Relaxed structures from a DFT study of a Ge dangling bond (backed by two Si and one Ge) near the interface of SiO2 on relaxed Si0.5Ge0.5(001)

They can include metastable forms and reference structures, such as a clean host or a free molecule. Learned potentials proposed many of the starting structures, and made any amorphous part.

A reaction's end (ClGe47H4O72Si89, net moment 1 μB), relaxed in r2SCAN:
213
Lattice="11.1006 0 0 0 11.1006 0 0.0499 0.6202 30.3851" pbc="T T T"
O 10.325 5.55 0.118
O 10.946 0.364 0.343
Ge 6.595 1.214 0.531
O 5.508 9.272 0.462
O 3.517 10.868 0.454
Si 4.66 4.821 0.674
Ge 1.47 7.303 0.711
Si 0.97 1.468 0.792
Si 6.596 6.294 0.751
Si 9.884 10.31 0.823
Si 9.494 4.425 0.938
Si 5.883 8.316 1.738
Si 2.697 0.29 1.818
Ge 5.565 2.966 1.921
Si 2.819 5.74 1.915
Si 8.185 0.196 2.049
Ge 10.988 3.034 2.112
Ge 11.068 8.623 2.058
Si 8.159 5.629 2.346
Ge 4.22 7.2 3.233
Ge 4.098 1.577 3.291
Si 1.444 4.373 3.347
Si 6.98 9.752 3.337
Si 1.5 9.916 3.34
Ge 9.651 7.154 3.434
Ge 9.581 1.582 3.461
Si 6.886 4.167 3.571
Ge 0.011 0.145 4.728
Si 2.768 2.975 4.734
Ge 0.015 5.713 4.748
Si 2.837 8.536 4.712
Ge 5.514 11.185 4.659
Ge 5.48 5.691 4.757
Si 8.328 8.533 4.833
Si 8.301 2.924 4.93
Ge 1.407 1.57 6.129
Ge 1.446 7.13 6.112
Ge 6.949 7.082 6.148
Si 4.138 9.886 6.132
Ge 6.917 1.461 6.168
Si 4.093 4.333 6.157
Si 9.707 4.348 6.175
Si 9.714 9.892 6.164
Ge 0.015 2.979 7.542
Ge 5.534 2.956 7.52
Si 2.746 5.695 7.531
Si 8.324 5.692 7.539
Ge 0.029 8.527 7.535
Ge 5.549 8.531 7.522
Si 2.772 11.243 7.511
Si 8.329 11.213 7.548
Ge 9.692 1.547 8.912
Ge 4.121 1.552 8.918
Si 1.408 4.338 8.93
Si 6.971 4.312 8.911
Ge 4.129 7.106 8.898
Ge 9.685 7.108 8.915
Si 1.434 9.888 8.928
Si 6.965 9.873 8.924
Si 2.78 2.982 10.297
Si 8.345 2.96 10.292
Ge 5.545 5.686 10.28
Ge 11.083 5.675 10.308
Si 2.789 8.511 10.305
Si 8.31 8.518 10.293
Ge 0.019 11.248 10.317
Ge 5.567 11.253 10.307
Ge 1.441 1.591 11.712
Ge 6.994 1.58 11.707
Si 4.138 4.337 11.679
Si 9.685 4.304 11.701
Ge 1.423 7.073 11.681
Ge 6.951 7.103 11.682
Si 4.162 9.876 11.676
Si 9.673 9.874 11.655
Si 8.303 5.67 13.042
Ge 11.062 8.483 13.002
Si 2.838 11.262 13.045
Ge 0.025 3.002 13.128
Ge 5.59 3.047 13.072
Si 2.763 5.643 13.091
Ge 5.533 8.506 13.094
Si 8.36 11.242 13.069
Si 1.382 9.884 14.281
Ge 4.252 1.578 14.44
Ge 9.704 7.001 14.417
Si 7.02 9.845 14.424
Ge 9.698 1.575 14.484
Si 6.928 4.448 14.521
Ge 4.067 7.087 14.473
Si 1.449 4.317 14.58
Si 2.619 8.52 15.731
Si 8.316 3.037 15.809
Si 8.387 8.465 15.769
Ge 0.075 11.217 15.786
Ge 5.71 11.238 15.828
Si 2.821 2.865 15.912
Ge 0.049 5.743 15.971
Ge 5.506 5.841 15.969
Ge 3.741 10.25 16.873
Si 2.004 0.844 16.987
Si 10.188 9.406 16.965
Si 0.833 7.756 17.097
Si 7.139 1.561 17.162
Ge 9.809 4.167 17.33
Si 4.22 4.262 17.258
Si 6.949 7.329 17.256
H 10.797 3.097 17.814
O 8.379 0.932 18.074
O 7.628 6.224 18.232
O 6.372 8.496 18.274
H 3.922 9.864 18.333
Si 5.499 2.632 18.416
O 3.266 5.066 18.377
O 9.793 9.838 18.512
O 1.826 0.734 18.65
O 1.065 7.653 18.745
O 4.323 1.555 18.815
Si 8.796 5.479 19.059
Si 8.915 11.008 19.205
O 0.859 5.184 19.528
Si 2.891 1.544 19.567
O 2.216 2.993 19.639
Si 2.343 4.574 19.62
O 9.832 6.62 19.594
O 6.186 3.09 19.814
Si 0.331 6.688 19.82
Si 6.546 9.11 19.765
O 7.581 10.345 19.849
O 9.856 0.672 20.302
O 5.101 9.619 20.324
O 8.105 4.784 20.358
Si 6.669 4.218 20.849
O 7.07 7.958 20.795
O 5.531 5.367 20.86
O 2.945 5 21.049
O 3.183 1.016 21.051
O 3.874 7.412 21.071
O 0.674 7.138 21.327
Si 4.175 5.896 21.547
Si 4.319 8.89 21.552
Si 10.429 11.406 21.782
O 3.028 9.717 22.034
O 9.962 9.88 22
O 0.931 11.431 22.048
Si 2.529 11.252 22.238
O 6.822 3.501 22.275
Si 6.861 7.924 22.403
O 5.439 8.665 22.727
O 9.743 1.273 22.87
O 6.9 6.402 22.93
Si 0.557 6.89 22.915
O 4.221 5.781 23.16
O 8.031 8.656 23.189
O 11.048 5.441 23.279
Si 9.556 9.09 23.337
O 1.988 7.046 23.631
O 10.637 7.939 23.572
O 3.094 0.628 23.676
Si 6.507 3.089 23.799
O 5.099 2.324 23.927
Si 9.23 1.977 24.227
O 9.78 3.468 24.224
O 7.62 2.025 24.275
Si 3.235 6.313 24.335
Si 10.121 4.99 24.525
Si 7.188 5.94 24.462
O 9.544 10.005 24.633
Si 4.029 1.424 24.736
O 6.55 4.462 24.681
O 8.781 5.876 24.657
O 2.796 5.053 25.233
O 3.976 7.406 25.255
O 6.587 7.081 25.444
O 3.063 2.449 25.521
O 9.749 1.257 25.579
O 4.763 11.563 25.828
O 10.903 5.129 25.927
Si 10.119 10.816 25.864
O 0.626 10.643 25.976
Si 5.254 7.592 26.225
Si 3.158 3.872 26.263
O 5.281 9.145 26.702
O 4.608 4.081 26.941
Si 4.525 10.542 27.083
O 9.463 10.239 27.226
O 2.917 10.376 27.196
Si 1.429 10.925 27.358
O 2.131 3.872 27.486
Si 10.62 5.056 27.51
O 5.13 6.597 27.494
O 1.314 1.395 27.665
O 9.112 5.553 27.849
O 10.795 3.532 28.074
Si 5.214 5.08 28.052
O 0.578 6.052 28.244
Si 1.165 2.866 28.276
O 6.743 4.605 28.251
O 5.016 11.129 28.536
Si 10.172 9.703 28.576
O 0.645 10.149 28.552
O 10.193 8.107 28.741
Si 7.975 5.344 28.979
Cl 3.765 8.156 29.149
Si 0.115 7.048 29.44
O 4.443 5.01 29.479
O 7.4 6.732 29.642
H 7.391 2.327 29.688
O 1.586 2.82 29.83
O 9.344 10.327 29.81
H 3.037 8.87 30.005
O 8.563 4.389 30.169
Si 5.057 11.279 30.177

A reaction's end (ClGe47H4O72Si89, net moment 1 μB), relaxed in r2SCAN:
213
Lattice="11.1006 0 0 0 11.1006 0 0.0499 0.6202 30.3851" pbc="T T T"
O 10.524 5.608 0.259
Ge 1.948 7.334 0.296
O 10.929 0.376 0.364
O 3.528 10.959 0.434
Ge 6.602 1.217 0.53
O 5.462 9.278 0.474
Si 4.694 4.803 0.67
Si 6.599 6.303 0.734
H 2.121 8.797 0.694
Si 0.951 1.489 0.794
Si 9.846 10.339 0.827
Si 9.568 4.485 0.95
Si 5.876 8.32 1.73
Si 2.688 0.315 1.805
Ge 5.573 2.957 1.933
Si 2.859 5.759 1.89
Si 8.166 0.221 2.076
Ge 10.986 3.043 2.135
Ge 10.968 8.617 2.059
Si 8.158 5.638 2.333
Ge 4.237 7.201 3.235
Ge 4.087 1.586 3.294
Si 1.444 4.412 3.321
Si 6.968 9.757 3.337
Si 1.48 9.889 3.288
Ge 9.618 7.154 3.449
Ge 9.582 1.591 3.475
Si 6.897 4.166 3.565
Ge 0.008 0.131 4.708
Si 2.766 3.007 4.717
Ge 0.007 5.724 4.747
Si 2.827 8.54 4.691
Ge 5.501 11.191 4.66
Ge 5.493 5.693 4.756
Si 8.307 8.547 4.847
Si 8.301 2.932 4.941
Ge 1.405 1.58 6.104
Ge 1.442 7.139 6.105
Si 4.124 9.889 6.123
Ge 6.91 1.465 6.167
Si 4.096 4.343 6.154
Si 9.708 4.356 6.179
Ge 6.941 7.087 6.16
Si 9.712 9.897 6.162
Si 2.765 0.155 7.5
Ge 0.013 2.978 7.535
Ge 5.53 2.962 7.519
Si 2.744 5.703 7.525
Si 8.323 5.699 7.543
Ge 0.027 8.533 7.533
Ge 5.533 8.538 7.522
Si 8.324 11.22 7.547
Ge 4.117 1.556 8.914
Ge 9.689 1.553 8.91
Si 1.407 4.341 8.923
Si 6.968 4.318 8.911
Ge 4.12 7.11 8.901
Ge 9.684 7.114 8.917
Si 1.429 9.899 8.923
Si 6.959 9.876 8.919
Si 2.777 2.986 10.294
Si 8.342 2.966 10.292
Ge 5.541 5.692 10.279
Ge 11.083 5.677 10.304
Si 2.783 8.52 10.303
Si 8.305 8.523 10.29
Ge 5.562 11.257 10.304
Ge 11.115 11.254 10.316
Ge 1.437 1.596 11.71
Ge 6.99 1.584 11.704
Si 4.133 4.34 11.677
Si 9.682 4.309 11.7
Ge 1.419 7.079 11.678
Ge 6.947 7.108 11.682
Si 4.158 9.881 11.675
Si 9.668 9.879 11.653
Si 8.3 5.675 13.042
Ge 11.056 8.486 13
Si 2.834 11.266 13.044
Ge 0.021 3.007 13.127
Ge 5.586 3.051 13.07
Si 2.759 5.648 13.09
Ge 5.529 8.51 13.094
Si 8.355 11.246 13.068
Si 1.378 9.887 14.278
Ge 4.25 1.581 14.439
Ge 9.7 7.007 14.418
Si 7.017 9.848 14.424
Ge 9.695 1.579 14.483
Si 6.925 4.45 14.52
Ge 4.064 7.089 14.473
Si 1.445 4.321 14.579
Si 2.614 8.522 15.73
Si 8.313 3.04 15.808
Si 8.385 8.47 15.772
Ge 0.071 11.22 15.784
Ge 5.708 11.241 15.828
Si 2.818 2.868 15.909
Ge 0.043 5.747 15.971
Ge 5.505 5.842 15.969
Ge 3.738 10.252 16.87
Si 2.001 0.846 16.984
Si 10.185 9.413 16.971
Si 0.828 7.759 17.098
Si 7.139 1.563 17.163
Ge 9.802 4.171 17.332
Si 4.219 4.262 17.256
Si 6.947 7.331 17.256
H 10.79 3.099 17.813
O 8.378 0.94 18.081
O 7.625 6.231 18.237
O 6.364 8.502 18.267
H 3.916 9.865 18.33
Si 5.497 2.63 18.414
O 3.264 5.065 18.374
O 9.796 9.851 18.518
O 1.823 0.732 18.646
O 1.059 7.649 18.744
O 4.321 1.551 18.807
Si 8.789 5.479 19.065
Si 8.912 11.015 19.214
O 0.855 5.175 19.515
Si 2.892 1.539 19.564
O 2.219 2.988 19.637
Si 2.34 4.57 19.615
O 9.83 6.613 19.605
O 6.18 3.084 19.814
Si 0.331 6.678 19.818
Si 6.538 9.112 19.759
O 7.576 10.345 19.847
O 9.84 0.68 20.32
O 5.095 9.622 20.319
O 8.096 4.779 20.361
Si 6.656 4.216 20.849
O 5.521 5.369 20.842
O 7.061 7.955 20.782
O 3.189 1.009 21.046
O 2.937 5 21.044
O 3.866 7.413 21.06
O 0.691 7.12 21.323
Si 4.169 5.898 21.536
Si 4.313 8.888 21.545
Si 10.428 11.414 21.797
O 3.02 9.713 22.029
O 9.976 9.884 22.008
O 0.932 11.444 22.043
Si 2.528 11.25 22.234
O 6.789 3.502 22.278
Si 6.857 7.921 22.391
O 5.436 8.661 22.718
O 9.752 1.276 22.898
O 6.903 6.397 22.914
Si 0.554 6.858 22.908
O 4.226 5.781 23.146
O 11.02 5.412 23.25
O 8.033 8.655 23.166
Si 9.56 9.072 23.329
O 10.633 7.912 23.554
O 3.093 0.619 23.672
O 1.974 6.988 23.65
Si 6.491 3.096 23.808
O 5.103 2.299 23.958
Si 9.239 1.972 24.262
O 7.632 2.065 24.282
O 9.847 3.441 24.323
Si 3.244 6.278 24.34
Si 10.129 4.99 24.533
Si 7.173 5.944 24.452
O 8.764 5.837 24.647
O 9.552 9.965 24.639
O 6.509 4.477 24.679
Si 4.029 1.386 24.751
O 2.86 4.995 25.228
O 3.967 7.378 25.264
O 6.584 7.108 25.415
O 9.705 1.211 25.608
O 3.065 2.396 25.559
O 4.75 11.495 25.823
O 10.932 5.232 25.913
Si 10.1 10.776 25.88
O 0.609 10.634 26.005
Si 5.247 7.555 26.237
Si 3.191 3.826 26.283
O 5.234 9.091 26.764
O 4.642 3.989 26.975
Si 4.499 10.508 27.105
O 9.434 10.177 27.228
O 2.89 10.386 27.247
Si 1.4 10.938 27.389
O 2.145 3.878 27.491
Si 10.632 5.13 27.493
O 5.184 6.506 27.456
O 1.269 1.412 27.678
O 9.12 5.63 27.816
O 10.793 3.595 28.03
Si 5.254 5.015 28.059
Si 1.142 2.896 28.267
O 6.795 4.571 28.277
O 0.569 6.116 28.264
O 5.021 11.119 28.534
Si 10.13 9.723 28.611
O 0.601 10.171 28.58
O 10.156 8.138 28.874
Si 8.008 5.378 28.96
Cl 3.654 7.98 29.219
O 4.49 4.938 29.49
Si 0.158 7.111 29.481
O 7.411 6.752 29.629
H 7.43 2.372 29.724
O 1.534 2.856 29.829
O 9.284 10.404 29.803
O 8.688 4.47 30.135
Si 5.051 11.285 30.168

A reaction's end (ClGe47H4O72Si89, net moment 1 μB), relaxed in r2SCAN:
213
Lattice="11.1006 0 0 0 11.1006 0 0.0499 0.6202 30.3851" pbc="T T T"
O 10.358 5.536 0.108
O 10.946 0.366 0.347
Ge 6.606 1.226 0.534
O 5.576 9.303 0.465
O 3.54 10.872 0.464
Si 4.667 4.826 0.704
Ge 1.548 7.354 0.662
Si 0.975 1.463 0.798
Si 6.601 6.306 0.764
Si 9.888 10.308 0.832
Si 9.506 4.431 0.931
Si 5.889 8.329 1.745
Si 2.705 0.284 1.821
Ge 5.573 2.966 1.932
Si 2.809 5.749 1.909
Ge 11.084 8.607 2.034
Si 8.189 0.198 2.055
Ge 10.99 3.032 2.113
Si 8.174 5.635 2.344
Ge 4.216 7.205 3.226
Ge 4.097 1.579 3.295
Si 1.446 4.378 3.343
Si 6.984 9.757 3.347
Si 1.495 9.912 3.332
Ge 9.658 7.167 3.429
Ge 9.583 1.585 3.465
Si 6.896 4.176 3.571
Ge 0.014 0.143 4.725
Si 2.766 2.979 4.733
Ge 0.014 5.717 4.745
Si 2.835 8.539 4.708
Ge 5.513 11.188 4.663
Ge 5.483 5.698 4.753
Si 8.333 8.533 4.837
Si 8.304 2.928 4.932
Ge 1.408 1.57 6.128
Ge 1.446 7.131 6.109
Ge 6.95 7.085 6.15
Si 4.136 9.886 6.131
Ge 6.917 1.465 6.169
Si 4.096 4.337 6.153
Si 9.71 4.352 6.175
Si 9.717 9.894 6.165
Ge 0.016 2.979 7.54
Ge 5.534 2.959 7.519
Si 2.747 5.696 7.528
Si 8.324 5.694 7.539
Ge 0.03 8.528 7.535
Ge 5.547 8.533 7.522
Si 2.771 11.243 7.512
Si 8.329 11.215 7.548
Ge 9.692 1.548 8.911
Ge 4.121 1.552 8.917
Si 1.409 4.339 8.928
Si 6.971 4.313 8.911
Ge 4.128 7.106 8.898
Ge 9.685 7.109 8.915
Si 1.434 9.888 8.929
Si 6.964 9.873 8.923
Si 2.779 2.982 10.296
Si 8.344 2.96 10.292
Ge 5.544 5.687 10.279
Ge 11.083 5.675 10.307
Si 2.788 8.51 10.306
Si 8.309 8.518 10.292
Ge 0.018 11.248 10.316
Ge 5.566 11.253 10.306
Ge 1.44 1.591 11.71
Ge 6.992 1.579 11.706
Si 4.137 4.336 11.678
Si 9.684 4.304 11.7
Ge 1.421 7.072 11.681
Ge 6.95 7.103 11.681
Si 4.161 9.876 11.675
Si 9.671 9.873 11.654
Si 8.302 5.669 13.042
Ge 11.059 8.481 13.002
Si 2.836 11.26 13.044
Ge 0.023 3.001 13.126
Ge 5.588 3.046 13.072
Si 2.761 5.642 13.09
Ge 5.532 8.505 13.093
Si 8.358 11.24 13.069
Si 1.38 9.882 14.28
Ge 4.25 1.576 14.438
Ge 9.7 7.001 14.418
Si 7.018 9.842 14.425
Ge 9.697 1.573 14.483
Si 6.927 4.446 14.521
Ge 4.064 7.085 14.472
Si 1.447 4.315 14.578
Si 2.618 8.518 15.73
Si 8.313 3.033 15.809
Si 8.383 8.463 15.773
Ge 0.073 11.214 15.785
Ge 5.707 11.235 15.826
Si 2.818 2.861 15.91
Ge 0.047 5.741 15.969
Ge 5.503 5.838 15.968
Ge 3.739 10.248 16.874
Si 2.001 0.84 16.987
Si 10.186 9.405 16.966
Si 0.832 7.754 17.095
Si 7.134 1.557 17.161
Ge 9.808 4.163 17.327
Si 4.215 4.258 17.255
Si 6.945 7.323 17.259
H 10.795 3.094 17.817
O 8.37 0.928 18.081
O 7.62 6.213 18.233
O 6.37 8.484 18.287
H 3.922 9.863 18.335
Si 5.494 2.628 18.413
O 3.259 5.061 18.374
O 9.795 9.838 18.514
O 1.822 0.73 18.651
O 1.063 7.65 18.744
O 4.319 1.554 18.822
Si 8.794 5.473 19.055
Si 8.913 11.004 19.208
O 0.853 5.181 19.53
Si 2.885 1.54 19.569
O 2.209 2.989 19.645
Si 2.337 4.57 19.616
O 9.826 6.619 19.588
O 6.186 3.086 19.81
Si 0.325 6.686 19.814
Si 6.547 9.101 19.775
O 7.584 10.333 19.857
O 9.85 0.67 20.307
O 5.104 9.616 20.335
O 8.108 4.78 20.36
Si 6.672 4.211 20.845
O 7.066 7.952 20.814
O 5.534 5.362 20.864
O 2.943 4.998 21.043
O 3.173 1.01 21.054
O 3.878 7.408 21.079
O 0.662 7.138 21.324
Si 4.175 5.888 21.542
Si 4.318 8.887 21.559
Si 10.421 11.402 21.787
O 3.025 9.711 22.041
O 9.936 9.881 22.008
O 0.923 11.411 22.05
Si 2.522 11.244 22.24
O 6.826 3.494 22.272
Si 6.851 7.921 22.419
O 5.432 8.665 22.743
O 9.753 1.277 22.878
Si 0.541 6.887 22.909
O 6.872 6.402 22.959
O 4.211 5.764 23.157
O 8.022 8.641 23.215
O 11.025 5.439 23.274
Si 9.545 9.088 23.347
O 1.975 7.033 23.624
O 10.632 7.941 23.575
O 3.082 0.623 23.68
Si 6.507 3.069 23.79
O 5.098 2.305 23.913
Si 9.23 1.971 24.235
O 9.771 3.467 24.244
O 7.619 2.007 24.269
Si 3.218 6.295 24.322
Si 10.114 4.99 24.532
Si 7.178 5.915 24.477
O 9.534 10.004 24.641
Si 4.031 1.411 24.732
O 6.546 4.436 24.683
O 8.769 5.871 24.669
O 2.781 5.042 25.228
O 3.961 7.39 25.246
O 3.081 2.442 25.531
O 6.566 7.024 25.501
O 9.741 1.253 25.59
O 4.772 11.549 25.82
O 10.909 5.145 25.924
Si 10.111 10.81 25.875
O 0.618 10.64 25.98
Si 5.231 7.599 26.209
Si 3.157 3.868 26.262
O 5.249 9.132 26.719
O 4.616 4.113 26.923
Si 4.515 10.554 27.093
O 9.454 10.228 27.233
O 2.909 10.399 27.192
Si 1.416 10.937 27.364
O 2.151 3.871 27.499
Si 10.634 5.088 27.512
O 5.046 6.633 27.538
O 1.294 1.411 27.65
O 9.125 5.588 27.845
O 10.805 3.565 28.077
Si 5.213 5.069 28.065
O 6.757 4.659 28.211
O 0.598 6.086 28.23
Si 1.162 2.876 28.282
H 4.332 7.423 28.501
O 5.026 11.141 28.532
Si 10.166 9.708 28.591
O 0.635 10.168 28.558
O 10.198 8.115 28.766
Si 7.987 5.383 28.973
Cl 3.687 8.302 29.315
O 4.455 5.026 29.488
Si 0.146 7.064 29.452
O 7.386 6.758 29.637
H 7.407 2.35 29.697
O 1.588 2.815 29.832
O 9.335 10.342 29.815
O 8.558 4.417 30.157
Si 5.073 11.288 30.18

A reaction's end (ClGe47H4O72Si89, net moment 1 μB), relaxed in r2SCAN:
213
Lattice="11.1006 0 0 0 11.1006 0 0.0499 0.6202 30.3851" pbc="T T T"
O 10.253 5.521 0.032
O 10.925 0.422 0.304
Si 6.581 6.31 0.345
O 3.462 11.016 0.445
Ge 6.596 1.179 0.522
Ge 1.504 7.112 0.458
Si 4.657 4.805 0.597
Si 0.918 1.533 0.833
O 5.393 9.369 0.769
Si 9.917 10.308 0.77
Si 9.415 4.425 0.889
Si 2.673 0.369 1.842
Ge 5.6 2.996 1.875
Si 2.806 5.674 1.879
Ge 0.103 8.615 1.892
Si 8.198 0.174 2.032
Ge 10.915 3.091 2.143
Si 8.047 5.803 2.149
Si 5.779 8.435 2.055
Ge 4.109 1.653 3.281
Ge 4.1 7.185 3.269
Ge 9.672 7.213 3.278
Si 1.502 9.937 3.303
Si 1.417 4.387 3.355
Ge 9.538 1.599 3.457
Si 6.884 4.294 3.474
Si 6.992 9.863 3.461
Ge 5.5 0.192 4.709
Ge 11.094 0.16 4.696
Si 2.763 3.012 4.737
Ge 5.448 5.723 4.742
Ge 11.076 5.77 4.699
Si 2.779 8.578 4.737
Si 8.381 8.552 4.803
Si 8.27 3.014 4.87
Ge 1.403 1.58 6.106
Si 9.695 4.39 6.142
Ge 6.958 7.112 6.108
Ge 1.388 7.172 6.115
Si 4.129 9.924 6.126
Ge 6.905 1.574 6.175
Si 4.077 4.374 6.162
Si 9.718 9.921 6.163
Si 2.759 0.167 7.514
Si 8.318 0.169 7.518
Ge 5.512 3.017 7.547
Ge 11.107 3.007 7.508
Si 2.719 5.738 7.519
Si 8.311 5.719 7.524
Ge 5.558 8.564 7.496
Ge 11.107 8.566 7.559
Ge 4.107 1.581 8.921
Ge 9.689 1.581 8.897
Si 1.395 4.364 8.915
Si 6.962 4.356 8.921
Ge 4.124 7.142 8.878
Ge 9.662 7.134 8.917
Si 1.427 9.917 8.938
Si 6.96 9.916 8.903
Si 2.764 3.011 10.295
Si 8.338 2.985 10.287
Ge 5.531 5.725 10.281
Ge 11.07 5.697 10.302
Si 2.788 8.536 10.303
Si 8.294 8.552 10.287
Ge 5.558 11.278 10.303
Ge 11.109 11.281 10.316
Ge 1.431 1.616 11.714
Ge 6.99 1.6 11.706
Si 9.678 4.323 11.7
Si 4.13 4.361 11.678
Ge 1.42 7.09 11.677
Ge 6.939 7.136 11.684
Si 4.158 9.898 11.677
Si 9.666 9.897 11.653
Si 8.292 5.688 13.037
Ge 11.056 8.499 13.001
Si 2.83 11.281 13.044
Ge 11.115 3.02 13.132
Ge 5.583 3.066 13.073
Si 2.758 5.66 13.098
Ge 5.521 8.526 13.102
Si 8.353 11.257 13.074
Si 1.381 9.897 14.282
Ge 4.247 1.591 14.441
Ge 9.697 7.008 14.414
Si 7.014 9.853 14.43
Ge 9.696 1.585 14.492
Si 6.928 4.461 14.527
Ge 4.068 7.097 14.486
Si 1.443 4.326 14.585
Si 2.615 8.529 15.736
Si 8.313 3.046 15.819
Si 8.374 8.46 15.773
Ge 0.073 11.223 15.794
Ge 5.705 11.248 15.828
Si 2.813 2.87 15.918
Ge 0.039 5.746 15.974
Ge 5.509 5.846 15.987
Si 10.184 9.395 16.948
Ge 3.742 10.255 16.883
Si 2.001 0.847 17.003
Si 0.831 7.754 17.098
Si 7.14 1.557 17.166
Ge 9.813 4.164 17.346
Si 4.224 4.253 17.264
Si 6.963 7.317 17.295
H 10.811 3.092 17.807
O 8.385 0.916 18.065
O 7.648 6.204 18.258
O 6.4 8.469 18.336
H 3.938 9.863 18.341
Si 5.498 2.619 18.421
O 3.289 5.054 18.399
O 9.771 9.799 18.496
O 1.827 0.733 18.665
O 1.054 7.651 18.746
O 4.327 1.544 18.844
Si 8.809 5.457 19.098
Si 8.924 10.987 19.192
O 0.887 5.183 19.545
Si 2.893 1.533 19.592
Si 2.367 4.567 19.644
O 9.846 6.594 19.639
O 2.228 2.986 19.667
O 6.184 3.104 19.807
Si 0.348 6.683 19.837
Si 6.574 9.102 19.82
O 7.593 10.352 19.867
O 9.903 0.626 20.267
O 8.118 4.757 20.397
O 5.126 9.608 20.369
Si 6.67 4.201 20.872
O 5.563 5.38 20.896
O 7.116 7.985 20.881
O 3.17 0.998 21.077
O 2.976 4.988 21.071
O 3.901 7.401 21.109
O 0.719 7.141 21.336
Si 4.2 5.886 21.582
Si 4.339 8.877 21.592
Si 10.436 11.339 21.755
O 3.032 9.69 22.049
O 9.96 9.812 21.964
O 0.928 11.38 22.079
O 6.754 3.453 22.288
Si 2.531 11.22 22.264
Si 6.884 7.946 22.489
O 9.696 1.194 22.811
O 5.447 8.67 22.785
Si 0.583 6.873 22.921
O 6.916 6.42 23.009
O 11.073 5.415 23.248
O 4.237 5.765 23.195
O 8.041 8.692 23.299
Si 9.59 9.081 23.35
O 10.637 7.898 23.573
O 3.107 0.572 23.705
O 2.004 7.037 23.663
Si 6.484 3.04 23.822
O 5.068 2.303 24.023
O 9.623 3.467 23.965
Si 9.181 1.946 24.133
O 7.574 1.925 24.242
Si 10.101 4.909 24.435
Si 3.228 6.257 24.368
Si 7.218 5.904 24.522
O 9.72 10.046 24.603
O 6.609 4.409 24.699
O 8.823 5.867 24.684
Si 4.01 1.358 24.801
O 2.711 4.96 25.171
O 3.976 7.268 25.374
O 9.769 1.328 25.509
O 3.004 2.363 25.564
O 6.59 6.982 25.558
O 10.905 4.801 25.825
Si 10.183 10.905 25.849
O 4.733 11.492 25.907
O 0.685 10.819 26.042
Si 3.106 3.821 26.235
Si 5.255 7.485 26.347
O 4.572 4.087 26.848
O 5.283 9.044 26.802
O 2.921 10.197 27.219
O 9.48 10.3 27.18
Si 4.519 10.441 27.154
Si 10.577 4.766 27.398
Si 1.497 10.881 27.444
O 2.143 3.852 27.511
O 5.141 6.531 27.648
O 9.018 5.104 27.655
O 1.618 1.307 27.915
O 10.849 3.29 28.033
Si 5.152 4.964 28.069
O 0.397 5.909 28.101
O 6.62 4.311 28.299
Si 1.266 2.805 28.353
Si 10.143 9.681 28.519
O 10.125 8.07 28.602
O 0.62 10.088 28.553
O 4.995 10.997 28.628
Si 7.962 4.996 28.867
Si 11.097 6.946 29.274
O 7.521 6.45 29.4
O 4.317 4.873 29.46
H 7.395 2.209 29.654
Cl 3.273 8.536 29.761
O 9.344 10.3 29.777
O 1.584 2.942 29.924
O 8.625 4.195 30.131
H 6.265 8.255 30.198
Si 5.001 11.269 30.259
